Calculated properties

Formula & Space group & Case & Method & Superconducting temperature by anisotropic Eliashberg theory in r2SCAN, with any correction for spin-orbit coupling [K] \\
\hline
Cu5S4 & I-42m & - & anisotropic Eliashberg theory in r²SCAN & 0.0 \\
Ga$_5$Rh$_3$Y$_2$ & No. 72 & - & anisotropic Eliashberg theory in r²SCAN & 0.0 \\
orthorhombic NiSi & No. 62 & - & anisotropic Eliashberg theory in r²SCAN & 0.0 \\
SrNi4Cu8 & I4/mmm & - & anisotropic Eliashberg theory in r²SCAN & 0.0 \\
N$_2$ScZr & No. 166 & spin-orbit: if heavy & anisotropic Eliashberg theory in r²SCAN & 4.1 \\
AsSeZr & No. 129 & spin-orbit: if heavy & anisotropic Eliashberg theory in r²SCAN & 1.8 \\
CrB-type GeY & - & - & anisotropic Eliashberg theory in r²SCAN & 0.0 \\
NOTi$_3$ & No. 161 & - & anisotropic Eliashberg theory in r²SCAN & 8.1 \\
orthorhombic Ho$_{3}$GeSe$_{2}$ & Immm & - & anisotropic Eliashberg theory in r²SCAN & 0.0 \\
Ba$_2$Cd$_6$Ge$_3$ & No. 189 & - & anisotropic Eliashberg theory in r²SCAN & 0.3 \\
Cd$_3$Tb & No. 194 & - & anisotropic Eliashberg theory in r²SCAN & 0.2 \\
InMg$_8$ & No. 12 & spin-orbit: if heavy & anisotropic Eliashberg theory in r²SCAN & 0.0 \\
CaPdIn & Pnma & - & anisotropic Eliashberg theory in r²SCAN & 0.0 \\
Al$_4$S$_2$Se$_3$ & No. 12 & - & anisotropic Eliashberg theory in r²SCAN & 0.3 \\
CSZr$_2$ MAX phase & - & - & anisotropic Eliashberg theory in r²SCAN & 0.0 \\
Y4P3 & R-3m & - & anisotropic Eliashberg theory in r²SCAN & 0.0 \\